hexagonal K₃Sb
functional: r2SCAN+rVV10
density: 2.36 g/cm³
energy above competing phases: -67 meV/atom
cohesive energy: 1.94 eV/atom
measured: density = 2.35 g/cm³ (Na3As type)

CaZn₂P₂ [P-3m1]
functional: r²SCAN
density: 4.07 g/cm³
energy above competing phases: -105 meV/atom
cohesive energy: 3.21 eV/atom

LiCu₃S [P4/nmm]
functional: GGA-PBEsol
density: 6.08 g/cm³
states at Fermi level: 0.15 per eV per atom

CsNiCl3-type CsCdBr₃
functional: r2SCAN+rVV10
density: 4.79 g/cm³
energy above competing phases: -19 meV/atom
cohesive energy: 2.81 eV/atom
measured: density = 4.77 g/cm³ (hexagonal)